* Y3RhPtIn3Ge in P-6, hexagonal: r²SCAN unscreened plasma energy of free electrons 3.17 eV, least unscreened plasma energy over polarisations 2.45 eV, lowest plasmon 13.69 eV, sunlight absorbed by an opaque piece 48 %, daylight through a 10 nm film 24 %, width of hyperbolic range 0.00 eV
* RhZn3 in Pmmn: r²SCAN unscreened plasma energy of free electrons 5.61 eV, least unscreened plasma energy over polarisations 4.62 eV, lowest plasmon 14.42 eV, plasmonic quality −ε1/ε2 at 633 nm 0.17, sunlight absorbed by an opaque piece 38 %, daylight through a 10 nm film 27 %
* Hf3GeB in Cmcm, orthorhombic: r²SCAN unscreened plasma energy of free electrons 3.36 eV, least unscreened plasma energy over polarisations 2.64 eV, lowest plasmon 18.35 eV, sunlight absorbed by an opaque piece 49 %, daylight through a 10 nm film 29 %, width of hyperbolic range 0.00 eV
* ScAuAl in P-62m, hexagonal: r²SCAN unscreened plasma energy of free electrons 3.90 eV, least unscreened plasma energy over polarisations 2.54 eV, lowest plasmon 12.81 eV, plasmonic quality −ε1/ε2 at 633 nm 0.06, sunlight absorbed by an opaque piece 42 %, daylight through a 10 nm film 24 %
* BaPd3Au9 in C2/m: r²SCAN unscreened plasma energy of free electrons 4.35 eV, least unscreened plasma energy over polarisations 3.73 eV, plasmonic quality −ε1/ε2 at 633 nm 0.25, sunlight absorbed by an opaque piece 40 %, daylight through a 10 nm film 32 %, width of hyperbolic range 0.00 eV
* CoNi2Ir in P2/m, monoclinic: r²SCAN unscreened plasma energy of free electrons 6.28 eV, least unscreened plasma energy over polarisations 5.47 eV, lowest plasmon 16.49 eV, plasmonic quality −ε1/ε2 at 633 nm 0.48, sunlight absorbed by an opaque piece 27 %, daylight through a 10 nm film 15 %
* MgNi4Ga8 in I4/mmm: r²SCAN unscreened plasma energy of free electrons 4.71 eV, least unscreened plasma energy over polarisations 4.02 eV, lowest plasmon 15.33 eV, plasmonic quality −ε1/ε2 at 633 nm 0.25, sunlight absorbed by an opaque piece 37 %, daylight through a 10 nm film 24 %
* TaNb2Al2 in P4/mbm, tetragonal: r²SCAN unscreened plasma energy of free electrons 3.57 eV, least unscreened plasma energy over polarisations 2.61 eV, lowest plasmon 18.90 eV, sunlight absorbed by an opaque piece 47 %, daylight through a 10 nm film 25 %, width of hyperbolic range 0.00 eV
* La2Ni4Ge3Sb in P4mm, tetragonal: r²SCAN unscreened plasma energy of free electrons 4.25 eV, least unscreened plasma energy over polarisations 3.93 eV, lowest plasmon 14.70 eV, sunlight absorbed by an opaque piece 49 %, daylight through a 10 nm film 36 %, width of hyperbolic range 0.00 eV
* LuAl in Pbcm: r²SCAN unscreened plasma energy of free electrons 2.61 eV, least unscreened plasma energy over polarisations 2.15 eV, lowest plasmon 14.65 eV, plasmonic quality −ε1/ε2 at 633 nm 0.22, sunlight absorbed by an opaque piece 40 %, daylight through a 10 nm film 25 %
* TbCu2Si2 in I4/mmm, tetragonal: r²SCAN unscreened plasma energy of free electrons 5.16 eV, lowest plasmon 16.79 eV, plasmonic quality −ε1/ε2 at 633 nm 0.02, sunlight absorbed by an opaque piece 46 %, daylight through a 10 nm film 28 %, width of hyperbolic range 0.00 eV
* Hf2Pt3Zn in P4mm, tetragonal: r²SCAN unscreened plasma energy of free electrons 4.03 eV, least unscreened plasma energy over polarisations 2.90 eV, lowest plasmon 13.71 eV, sunlight absorbed by an opaque piece 54 %, daylight through a 10 nm film 27 %, width of hyperbolic range 0.00 eV
* Zr6Pd5Au in C2/m: r²SCAN unscreened plasma energy of free electrons 4.30 eV, least unscreened plasma energy over polarisations 2.85 eV, lowest plasmon 12.36 eV, plasmonic quality −ε1/ε2 at 633 nm 0.65, sunlight absorbed by an opaque piece 36 %, daylight through a 10 nm film 37 %
* Ca3Pd4P4 in Immm: r²SCAN unscreened plasma energy of free electrons 3.75 eV, least unscreened plasma energy over polarisations 3.36 eV, lowest plasmon 15.98 eV, sunlight absorbed by an opaque piece 52 %, daylight through a 10 nm film 49 %, width of hyperbolic range 0.00 eV
* Sr2InSn in P2_1/m, monoclinic: r²SCAN unscreened plasma energy of free electrons 2.13 eV, least unscreened plasma energy over polarisations 1.08 eV, lowest plasmon 10.69 eV, sunlight absorbed by an opaque piece 56 %, daylight through a 10 nm film 28 %, width of hyperbolic range 0.31 eV
* La6ZnSe5 in C2/m, monoclinic: r²SCAN+rVV10 unscreened plasma energy of free electrons 2.54 eV, least unscreened plasma energy over polarisations 2.39 eV, lowest plasmon 11.49 eV, plasmonic quality −ε1/ε2 at 633 nm 0.34, sunlight absorbed by an opaque piece 53 %, daylight through a 10 nm film 67 %